compound, symmetry, experimental value, functional, result
lutetium lithium fluoride, Pbcn, "LiLuF4 (scheelite, I41/a): density = 6.186 g/cm³ (300 K)", r²SCAN, mass per unit volume 4.14 g/cm^3; cohesive energy (E_coh) 5.44 eV atom⁻¹
LuCuZnAs2, Pnma, -, r²SCAN, mass per unit volume 8.10 g/cm^3; energy above the convex hull of competing phases 189 meV per atom; cohesive energy (E_coh) 3.67 eV atom⁻¹
MgZn2-type NdOs2, -, -, r²SCAN, mass per unit volume 15.51 g/cm^3; energy above the convex hull of competing phases -21 meV per atom; density of states at the Fermi level 0.98 per eV per atom
MnPd8, I4/mmm, -, r²SCAN, mass per unit volume 11.20 g/cm^3; energy above the convex hull of competing phases -8 meV per atom; cohesive energy (E_coh) 4.18 eV atom⁻¹; density of states at the Fermi level 0.87 per eV per atom
AcSb, Fm-3m, -, r²SCAN, mass per unit volume 7.35 g/cm^3; cohesive energy (E_coh) 4.55 eV atom⁻¹
InSiSe, R-3m, -, r²SCAN, mass per unit volume 4.52 g/cm^3; energy above the convex hull of competing phases 42 meV per atom; cohesive energy (E_coh) 3.61 eV atom⁻¹
Mn5SiB2, I4/mcm, -, r²SCAN, mass per unit volume 6.64 g/cm^3; energy above the convex hull of competing phases 28 meV per atom; cohesive energy (E_coh) 4.50 eV atom⁻¹; density of states at the Fermi level 0.52 per eV per atom
ordered Ba0.5Ca0.5Ag2, P6/mmm, -, r²SCAN, mass per unit volume 6.38 g/cm^3; energy above the convex hull of competing phases 0 meV per atom; cohesive energy (E_coh) 2.89 eV atom⁻¹; density of states at the Fermi level 0.30 per eV per atom